Calculated properties

Crystal, Symmetry, System, Method, Remark, Result
4H-silicon carbide, -, "interstitial H paired with a C interstitial, 4H polytype, charge 0, Cs symmetry, local vibrational mode: the 5th highest of 7, mostly of atoms other than the defect's H and C", r²SCAN, -, "modal kinetic energy fraction (one C at 1.40 Å from the defect C) 0.69; mode kinetic energy fraction on the larger contributor of 2 nearby Si atoms 0.09; modal KE fraction (nearby Si, lower value of 2) 0.08; fraction of the mode's kinetic energy localized on the defect's H atom 0.06; fraction of the mode's kinetic energy localized on the defect's C atom 0.04"
monoclinic HfO2, P21/c, "In on Hf's site next to N on O's site, charge +3, at a 3-fold site of O, C1 symmetry, local vibrational mode: the 2nd highest of 2, an asymmetric O-N-O stretch", r²SCAN, -, fraction of the mode's kinetic energy localized on the defect's N atom 0.61; normalized kinetic energy distribution (KED) weight in the mode for a neighboring O atom 1.38 Å away from the defect's N 0.22; normalized kinetic energy distribution (KED) weight in the mode for a neighboring O atom 1.35 Å away from the defect's N 0.11
diamond cubic silicon, -, "Sb on a lattice site paired with B on a lattice site, charge 0, C3v symmetry, local vibrational mode: the 2nd highest of 2", r²SCAN, "less sure, as it changed much in a smaller cell", fraction of the mode's kinetic energy localized on the defect's B atom 0.72; maximum kinetic energy distribution (KED) fraction among the 3 silicon atoms 2.08 Å from the defect's boron 0.06; 2nd highest kinetic energy distribution (KED) fraction among the 3 silicon atoms 2.08 Å from the defect's boron 0.06; 3rd highest kinetic energy distribution (KED) fraction among the 3 silicon atoms 2.08 Å from the defect's boron 0.06; displacement angle θ relative to ⟨111⟩ (defect B) 0 °
low quartz (silica), -, "N replacing O paired with C replacing O, charge 0, C1 symmetry, local vibrational mode: the highest of 2, in a phonon gap", r²SCAN, -, squared amplitude of the normalized mass-weighted eigenvector on an O atom close to the defect 0.44; fractional contribution to the mode kinetic energy from a Si neighbour 1.75 Å away from the N of the defect 0.13; fraction of the mode's kinetic energy localized on the defect's N atom 0.12; fraction of the mode's kinetic energy localized on the defect's C atom 0.10; fractional contribution to the mode kinetic energy from a Si neighbour 1.88 Å away from the C of the defect 0.07